Within HSEsol, a PdMn2Hf3(110) slab (P4/mmm, tetragonal) (6.7 Å film) is found to have a WF of 4.04 eV.
an Ag2RaSiSe4(001) slab (I222, orthorhombic) (4.2 Å film) was studied in DFT-HSE06, where its computed bandgap equals 2.96 eV.
Within vdW-DF3-opt1, Ta substituting for Sb in Cu3SbSe4 (I-42m) (1 in 4) (remark: doubtful: it includes the strain energy of another functional's geometry) is found to have a substitution energy E_sub of -1.02 eV.
Within SCAN+rVV10, Ge substituting for As (site 1 of 4) in In7GaAs4Sb4 (Pm) (1 in 8) (remark: doubtful: it includes the strain energy of another functional's geometry) is found to have a substitution energy E_sub of 0.74 eV.
Within DFT-PBEsol, a (001) film of Mn4GeS8 (about 14 Å thick (on the ordered crystal's own axes)) is found to have a computed bandgap of 0.00 eV.
a Zn4HgS3Te2(010) slab (Cm, monoclinic) (6.1 Å film) was studied in DFT-HSE06, where its conduction band minimum below the vacuum level equals 3.50 eV.
Within PBEsol+DMFT, NiCo3 (P63/mmc, hexagonal) is found to have a largest screened d-shell local moment in the paramagnetic phase of 0.904 Bohr magnetons and a largest instantaneous d-shell magnetic moment of 1.645 Bohr magnetons.
Within DFT-r2SCAN, the (11-20) surface of SrZnO2 (R-3m) (5.7 Å film) is found to have a conduction band minimum below the vacuum level of 2.00 eV.
Within MGGAC, P substituting for As in Pb2AsI (R3m) (1 in 7) is found to have a density of electronic states g(E) within roughly 0.4 eV on either side of the Fermi level of 0.062 states/eV per atom.
A (10-10) film of Hf2Ni4ZnIn (about 7 Å thick) was studied in DFT-HSE06, where its WF equals 3.96 eV.
Within AM05, ScTe (Cmcm) is found to have a density of electronic states g(E) within roughly 0.4 eV on either side of the Fermi level of 0.671 states/eV per atom.
Sb_Sn (site 2 of 3) in Sn5Pd2Mg4 (P2/m, monoclinic) (1 in 15) was studied in SCAN+rVV10 (remark: doubtful: it includes the strain energy of another functional's geometry), where its substitution energy E_sub equals 0.11 eV.